First-principles data

r2SCAN predicts that a neutral C interstitial in orthorhombic C$_{4}$Hf$_{3}$Nb (No. 65) (simulation box of 32 atoms) has an electronic density of states near the Fermi level (within about 0.4 eV) of 0.214 states/eV per atom.
PBEsol gives tetragonal Ga$_{4}$HfV$_{2}$ (No. 139) an electronic density of states near the Fermi level (within about 0.4 eV) of 0.464 states/eV per atom.